First-principles data

formula, space group, system, theory, remark, "binding energy of interstitial He to the vacancy (positive if they attract, without zero-point energy) [eV]", "binding energy of interstitial He to the vacancy (positive if they attract, with zero-point energy from r2SCAN) [eV]"
Ni3Al, Pm-3m, "He trapped at a vacancy of Ni, He next to 4 Al and 8 Ni", r2SCAN+rVV10 on rescaled r2SCAN geometries, "not checked against measurements; run without spin, though r2SCAN would give the crystal moments", 2.30, 2.27